First-principles data

crystal, symmetry, system, functional, remark, result
amorphous oxide with a metal composition of In:Ga:Zn = 2:3:1, -, "O atom (bonded to 1 In and 2 Ga; 2.91 Å from the defect) at an O vacancy holding two H (charge 0; as two H on metals; the missing O was bonded to 2 In and 2 Ga; nearest metals Ga at 2.2 Å, In at 2.3 Å, In at 2.4 Å, Ga at 2.5 Å and In at 3.4 Å)", r2SCAN, such values missed their lab check; a learned potential made the glass, ¹⁷O quadrupolar coupling constant C_Q 5.55 MHz; EFG asymmetry parameter η 0.39
polar o-Hf₀.₅Zr₀.₅O₂ co-doped on the cation sublattice with Sr (6.25%) and Nb (12.5%), -, "fully relaxed at zero stress, one Hf₁₃Zr₁₃Nb₄Sr₂O₆₄ special quasirandom structure, uniform switching path that exchanges the polar and spacer layers", r2SCAN, not checked against measurements; another path to the same state is lower, polarization switching barrier 38.1 meV per formula unit
SiH3N(CH3)2 adsorbed on Si-terminated tetragonal MoSi2(112) precovered with 4.0 PF3 per nm², -, 1.24 nm² cell, optB88-vdW//rev-vdW-DF2, the same calculation in rev-vdW-DF2 missed its lab check on clean surfaces; the surface itself rearranges; the layer rearranges into a lower form than its reference; an adsorbed state may be short-lived; the layer has a lower arrangement that the search missed; the search may have missed a lower arrangement of the layer, binding energy to the surface (negative if bound) -0.62 eV
outward hopping of N atoms at the stepped (211) facet of Rh, -, "θ_N = 9.9 nm⁻² (7 atoms/cell), least-bound atom, IS: lowest minimum at depth 2.15–4.3 Å, FS: lowest subsurface minimum at depth ≤ 2.15 Å, rest of the adlayer still adsorbed", BEEF-vdW + harmonic transition-state theory on rescaled rev-vdW-DF2 geometries and vibrations, "not checked against measurements; metastable, as a structure with another adatom moved lies lower; a whole plane shifted sideways, so it may depend on the slab's size", lg(k/s⁻¹) at 200 °C 4.1; lg(k/s⁻¹) at 300 °C 5.7; lg(k/s⁻¹) at 400 °C 6.8
cubic Ir, "Fm3̄m, #225", "(111) cleavage through a layer of interstitial H, 7.82 H atoms/nm² (1 per 2 primitive surface cells), charge-neutral supercell, cleaved between atomic layers 2.22 Å apart", PBEsol on rescaled r2SCAN geometries, -, "change in relaxed work of separation per H atom (bulk-to-surface segregation energy, negative if embrittling) -1.42 eV; relative change in relaxed work of separation with respect to the pure crystal -33.6 %"
the reaction TiF4* + Al* → TiF3* + AlF* on Al-terminated Al3Ti(110) precovered with 17.1 Al per nm², -, 1.4 nm² cell, optB88-vdW//rev-vdW-DF2, "the same calculation in rev-vdW-DF2 missed its lab check on clean surfaces' barriers; a structure isn't fully relaxed; the surface itself rearranges; the clean surface's value is doubtful; the barrier may be too low, as DFT didn't follow the whole path; DFT didn't follow the whole path; it binds differently on the clean surface", "change in transition-state energy from the clean surface, with both energies relative to the gas 1.22 eV"
one chlorine atom introduced into the amorphous Ir₄₅Ta₅₅ structure, -, "averaged over the simulated samples, no tunneling contribution", r2SCAN + harmonic transition-state theory, "not checked against measurements; the glass itself settled at a site, which makes this unsure; a most stable site has a host atom moved to another place, and a lower one may have been missed; an unconverged hop may be higher; a site's energy may be too low, if the glass itself settled; for H in metallic glasses such barriers are mostly above the measured ones; a learned potential made the glass; may be off by several orders of magnitude", decimal logarithm of diffusivity D in m²·s⁻¹ at T = 25 °C -53.1; decimal logarithm of diffusivity D in m²·s⁻¹ at T = 100 °C -43.8; decimal logarithm of diffusivity D in m²·s⁻¹ at T = 400 °C -27.4
a-In-Ga-O (cation ratio In:Ga = 1:1), -, "O atom (bonded to 3 In and 1 Ga at 1.87 to 2.39 Å), no defects, quench #7", r2SCAN, such values missed their lab check; a learned potential made the glass, ¹⁷O quadrupolar coupling constant C_Q -3.36 MHz; EFG asymmetry parameter η 0.84
Si DB (N_3 back-bonds) with added H near the Si₃N₄/GaN(11̄00) interface, -, 4.5 Å into the a-Si₃N₄ from interface 1, HSE06, one site in one model; shallow levels aren't counted; a lower structure may be missing, thermodynamically stable charge state for EF at the GaN valence band maximum 2 e; stable charge state for the Fermi level at the GaN conduction band minimum 0.00 e
SF6 adsorbed on bare monoclinic HfO2(001), -, "coverage 0.95 per nm², intact", r2SCAN+rVV10, "the surface is metastable, as it has a lower form", "substrate deformation energy E_def,sub 0.04 eV; molecular deformation energy on adsorption 0.08 eV; interaction term of the adsorption energy, with adsorbate and surface in their deformed geometries -0.57 eV; nonlocal vdW term of the adsorption energy -0.29 eV"
(101)-oriented alpha-cristobalite SiO₂ with 4.9 Q3 Si-OH surface sites per nm², -, "band of the O-H stretch of OH bonded to B (one mode per cell) at the reacting site after the step B-O-H* + Hf(NMe2)4 → B-O-Hf(NMe2)3* + HNMe2 (earlier: BCl3 binds at O-H and loses Cl as HCl, then H2O replaces the grafted group's Cl with OH, releasing HCl (twice)), 1.6 nm² supercell", rev-vdW-DF2, not checked against measurements; the product may have lower forms, surface-normal component of the infrared intensity per cell 14 km/mol
clean Pd(111) surface, -, "C atom (bonded to H and 2 C, and to 2 Pd of the surface) of intact adsorbed Ru(EtCp)2, adsorption density 0.95 nm⁻²", r2SCAN ΔSCF on r2SCAN+rVV10 geometries, "its lab check passed, but had no case like this; partly dissociated, with a bond stretched by over 18%", "C 1s binding energy (referenced to the Fermi level, calibrated to one measured line) 284.08 eV"
rutile GeO₂, "P4₂/mnm, #136", "complex of Si replacing Ge and Al replacing Ge (Si_Ge–Al_Ge), charge 0, spin 1/2, about Cs symmetry, nucleus: O with 2 Ge at 1.85 to 1.87 Å and 1 Al at 1.91 Å, 2.7 Å from the atom with the most spin, mean of 2 alike", PBEsol on HSE06 geometries, -, isotropic ¹⁷O hyperfine constant A_iso -2.37 MHz; ¹⁷O anisotropic hfi parameter (A∥ − a)/2 -6.13 MHz; ¹⁷O nuclear quadrupole coupling e²Qq/h 6.25 MHz; Voronoi spin population of the atom 0.037 electrons
interstitial H near the interface of Si3N4 on Si(001), -, "1.5 Å into the amorphous Si3N4 from interface 2, bonded to 1 N at charge +1, bonded to 1 Si at charge -1", HISS, "one site in one model; a metastable level in HSE06; the H stays a proton, with its electrons on the stack's own atoms; its depth differs with its charge; the same calculation in HSE06 missed its lab check", defect level (0/-1) above EV of silicon 0.71 eV
NbSi2, P6222, B migration by the interstitial mechanism, PBEsol on rescaled r2SCAN geometries, not checked against measurements; by separate channels that join only at a higher energy, classical (001) in-plane migration barrier (no ZPE) 2.19 eV; migration energy Em within the (001) plane including r2SCAN ZPE 2.15 eV
neutral Lu atom interacting with a neutral Ta atom in vacuum, -, "ΔE = E_pair − ΣE_atom, lowest electronic state identified", scalar-relativistic Hartree-Fock, not checked against measurements, energy relative to the separated atoms at R = 0.9 Å 434.2 eV; energy relative to the separated atoms at R = 1 Å 259.6 eV
a shorted capacitor of wurtzite Al0.67Sc0.33N (0001) between Ti-ended TiN(111) electrodes, -, "8 cation planes thick, ordered alloy with zigzag chains of the rarer cation, rock-salt TiN strained to fit the film, abrupt single-domain model, with Hf in place of all the outermost cations at its top interface, polarized away from the top interface, planes counted from the interface that the polarization points away from", r2SCAN+rVV10, not checked against measurements; the electrode is strained by up to 5.6%, layer-averaged cation Bader charge (cation layer 1) 1.57 e; layer-averaged cation Bader charge (cation layer 2) 2.19 e; layer-averaged cation Bader charge (cation layer 3) 2.22 e; layer-averaged cation Bader charge (cation layer 4) 2.23 e; layer-averaged cation Bader charge (cation layer 5) 2.23 e; layer-averaged cation Bader charge (cation layer 6) 2.23 e
amorphous InGaZnO4 of low density (5.24 g/cm³), -, "Zn atom (neighbours O at 1.94, 2.05 and 2.09 Å; H at 1.54 Å; nearest metal Ga at 2.70 Å; 1.54 Å from the defect) at an O vacancy with one H 2.5 Å away (charge -1; as H on metal; the missing O was bonded to 2 In and 2 Zn; the metals nearest to the vacant site are In at 1.7 Å, Zn at 1.8 Å, In at 2.1 Å, Zn at 2.3 Å and Ga at 3.4 Å)", HSE06 on r2SCAN geometries, "such values missed their lab check; a learned potential made the glass; it may ionize in a larger cell; metals trap two of the electrons, and in HSE06 such forms are almost never as stable as charge +1; the sign means little, as η is near 1", electric quadrupole interaction constant C_Q(⁶⁷Zn) -42.2 MHz; EFG asymmetry parameter η 0.98
tetragonal (P42/nmc) HfO2 with Sr on 6.25% of the cation sites and compensating vacancies on 3.12% of the O sites, -, "clamped to the polar phase's (111) plane at -2% biaxial strain, in its own lowest orientation, one quasi-random Hf30Sr2O62 cell", r2SCAN+rVV10, "this method missed its lab check; the tetragonal cell is distorted, and is tetragonal only on average", ΔE vs. polar Pca21 film -34.7 meV per formula unit
3C-SiC, F-43m, "Rh on Si's site, 3C polytype, charge -1, spin 1, about Cs symmetry, nucleus: Rh with 4 C at 2.02 Å, part of the defect and with the most spin", HSE06, "transition-metal guests' couplings missed their lab check; the ground state is unsure; the orbital term is left out, and may be large", smallest-magnitude eigenvalue of the ¹⁰³Rh hyperfine tensor A 11.8 MHz; intermediate-magnitude principal value of the ¹⁰³Rh hyperfine tensor 12.1 MHz; principal component of the ¹⁰³Rh A tensor largest in absolute value 18.2 MHz; A_iso core-polarization term for ¹⁰³Rh 5.16 MHz
monoclinic Ga₂O₃, -, "Co replacing Ga (Co_Ga), on Ga bonded to 6 O at 2.00 Å on average, magnetization 0 μB per cell at charge 0 and 1 μB per cell at charge -1, not the lowest-energy form at charge -1", HISS, the spin is unsure; a lower electronic state was found; such values missed their lab check, "energy released on relaxing charge state 0 from the equilibrium geometry of charge state -1 to its own 1.53 eV; Huang–Rhys factor for lattice relaxation after the charge-state change -1 → 0, evaluated in charge state 0 26; effective harmonic phonon energy of the q = 0 potential energy curve in the 0/-1 configuration coordinate diagram 54 meV; energy released on relaxing charge state -1 from the equilibrium geometry of charge state 0 to its own 1.51 eV; Huang–Rhys factor for lattice relaxation after the charge-state change 0 → -1, evaluated in charge state -1 30; effective harmonic phonon energy of the q = -1 potential energy curve in the 0/-1 configuration coordinate diagram 46 meV"
bond-breaking step SiF₃CH₃* → CH₃* + SiF₃* on C54-TiSi₂(131) (a < b < c) terminated in Si/Ti, -, -, rev-vdW-DF2, DFT didn't follow the whole path, C-Si separation at the saddle point for the dissociating bond 2.43 Å; magnitude of the imaginary frequency at the transition state in the rigid-slab approximation 144 1/cm; q_Bader(ads) at the TS -0.81 e; zero-point energy correction to the forward activation energy -0.08 eV
"gaseous 1,4-C6H4(NH2)2", -, "name: 1,4-diaminobenzene", binary-encounter-Bethe (BEB) theory on G0W0 levels//ωB97X-D3(BJ), this method missed its lab check, peak value of the total electron ionisation cross-section Q_ion 19.8 Å²
amorphous SiO2 on β-Ga2O3(-201), -, Si atom (bonded to 4 O at 1.61 to 1.73 Å; 2.9 Å from the defect's centre; 0.3 Å into the amorphous SiO2 from the interface) at an O vacancy (charge +2; 1.3 Å into the amorphous SiO2 from the interface) in a stack, PBEsol ΔSCF on HSE06 geometries, atoms' shifts narrowly missed their lab check; one small model of the interface; includes a wider rearrangement of the stack; atoms move off their sites; the frozen core made Si's shifts 12% too large in test molecules, EB − ⟨EB⟩ for Si 2p (average taken inside the amorphous SiO₂ without the defect) 0.80 eV; initial-state Si 2p CLS vs. the mean line of the defect-free a-SiO₂ interior 1.28 eV; core-hole screening part of the silicon 2p XPS peak shift from the mean position inside the defect-free amorphous SiO₂ layer -0.48 eV
the aqueous cleavage of the Si-Si bond of Si(OH)3-SiH2F (a cluster model of silicon) by water, -, "3 further explicit waters, in pure water, associative path", PBE0-D3(BJ)/SMD//B3LYP-D4, this method missed its lab check, "Gibbs free energy of the reactant complex relative to the separated reactants at 25 °C 9.1 kJ/mol; Gibbs energy of activation Δ‡G for TS1 measured from the isolated reactants (formation of the Si-O bond, 25 °C) 53.7 kJ/mol; Gibbs free energy at 25 °C of adduct intermediate Int1 referenced to the infinitely separated reactants 45.6 kJ/mol; G_rel(TS2) for Si-Si scission and H transfer (T = 25 °C, isolated reactants = 0) 96.7 kJ/mol; ΔG of the second intermediate vs. separated reactants (bond broken, new group bound to the center, 25 °C) 63.9 kJ/mol; free energy of the third transition state (3 hydrogen transfers) relative to the isolated reactants at 25 °C 60.2 kJ/mol"
cubic La₂O₃, -, "Sb replacing La (Sb_La), Wyckoff site 8a, coordination number 6 with O ligands, mean distance 2.45 Å, optimal growth conditions for this dopant, elemental-referenced chemical potentials 0 eV (Sb) and -4.89 eV (La)", r2SCAN with HSE06 band edges, not checked against measurements, "defect formation energy ΔHD,q (q = +2, EF = EV) -4.02 eV; defect formation energy ΔHD,q (q = +1, EF = EV) -0.58 eV; defect formation energy ΔHD,q (q = 0, EF = EV) 1.47 eV; defect formation energy ΔHD,q (q = -1, EF = EV) 5.66 eV; defect formation energy ΔHD,q (q = -2, EF = EV) 9.24 eV; defect formation enthalpy with the Fermi energy at midgap 0.90 eV"
interstitial H in amorphous In-W-Zn oxide (In:W:Zn = 3:1:2), -, mean over sites, r2SCAN + transition-state theory, a learned potential made the glass; not checked against measurements; in r2SCAN it would probably ionise first at some sites, "log10(k/s⁻¹) of the lowest-barrier metal-to-metal H hop at 100 °C, q = -1 1.1; log10(k/s⁻¹) of the lowest-barrier metal-to-metal H hop at 250 °C, q = -1 4.5; log10(k/s⁻¹) of the lowest-barrier metal-to-metal H hop at 400 °C, q = -1 6.4"
gas-phase protolysis Pt(acac)2 + CH3CH(CH3)OH → Pt(CH3CH(CH3)O)(acac) + Hacac, -, "Hacac: acetylacetone (enol), acac: acetylacetonate", ωB97X-D3(BJ), "a species has a lower, rearranged form", entropy change of the reaction at 298 K and 1 bar 19.0 J/(mol K); ZPE correction to ΔH_rxn -4.1 kJ/mol
clean Si(001)-2×1, -, "band of the scissor of NH2 bonded to Ge (one mode per cell) at the reacting site after the step NH3(g) → NH2* + H* (at neighbouring atoms of two dimers in one row (bare Ge and bare Ge)), 2.4 nm² cell", PBEsol, "not checked against measurements; the product may have lower forms; rough, from few k-points", per-cell infrared absorption intensity summed over x and y in the surface plane 1.9 km/mol
tetragonal TiAl, "P4/mmm, #123", "free-standing (110) slab, 1.83 nm thick,, indices referred to the 4-atom cell, 13 layers, both surfaces Al-terminated, 300 K, current along [001]", PBEsol on rescaled r2SCAN geometries, not checked against measurements; functionals differ widely on its moments, "width-normalized ballistic conductance 14.3 G₀/nm; ballistic conductance per unit cross-sectional area 0.611 ×10¹⁵ S/m²; ballistic conductance per unit area relative to bulk 0.824; relative conductivity σ/σ_bulk (constant-τ approximation, same τ for both) 0.715"
GaP (F-43m) with 6.25% of the Ga atoms replaced by Mg (1.5×10²¹ cm⁻³), -, "periodic dopants in the neutral charge state, lattice vectors of the r2SCAN-relaxed undoped host, spin-orbit effects omitted", LAK on r2SCAN geometries, not checked against measurements, "dopant scattering strength for holes 0.29 eV from the band edge at scattering vector 0.81 Å⁻¹, as rms matrix element times cell volume 55 eV Å³"
solid Zr(C12H24N3)2Cl2 (C12H24N3 has SMILES CC(C)N=C([N-]C(C)C)N1CCCCC1), -, "molecular crystal, space group P-1, 2 formula units per primitive cell, hypothetical packing copied from the Ti analogue", rev-vdW-DF2, this method missed its lab check on differences between like compounds; this functional's sublimation energies depend on the pseudopotentials, "electronic sublimation energy (no vibrational corrections) 183.1 kJ/mol; molar enthalpy of sublimation at T = 298 K, taken as the electronic sublimation energy minus 2RT 178.1 kJ/mol; negative of the intermolecular contribution to the lattice energy (−U_inter) 193.6 kJ/mol; ΔE_relax (isolated molecule, crystal geometry → optimized geometry) -10.5 kJ/mol"